Crystal & Symmetry & Theory & Result \\
\hline
Y₂Pt₄Ga₅ & Fmmm, no. 69 & DFT-r2SCAN & ε_1 at 633 nm 0.08; optical dielectric constant (imaginary part, 633 nm) 16 \\
In₂SnS₅ & P1, no. 1 & r2SCAN+rVV10 & effective mass of electrons 0.30 m0 \\
CoZn4 & I4/mmm & DFT-r2SCAN & Fermi-level DOS projected onto Co 3d orbitals (per eV per Co atom) 0.39; Fermi-level DOS projected onto Zn 3d orbitals (per eV per Zn atom) 0.007 \\
Rb₂LiAlF₆ & R3̄m, no. 166 & DFT-r2SCAN & valence-band hole effective mass within the ab plane 12 m0; m_h* (∥ c) 46 m0 \\